Calculated properties

Formula, Symmetry, Case, Functional, Result
YSc2Al2N5, #160, -0.75% (10-10) biaxial strain, PBE, strain energy 1.693 meV per atom; mean in-plane stress (negative in compression) -3.210 GPa
MgV2O6 (magnesium metavanadate), #12, "ε_[100] = -1.6%, uniaxial", PBEsol, maximum distance from Mg to its first-shell neighbors 2.190 Å; average lateral strain 0.041 %
Cu2InAlO4, P-3m1, on the lattice of Cu2GaAlO4, PBE, mean NN distance 1.862 Å; mean distance d_avg of the 6 nearest atoms from the In site 2.096 Å
BSb (boron antimonide), -, "2D sheet, under an in-plane biaxial strain of +2%", r2SCAN, strain energy 18.09 meV per atom; average in-plane stress (tensile positive) 2.441 N/m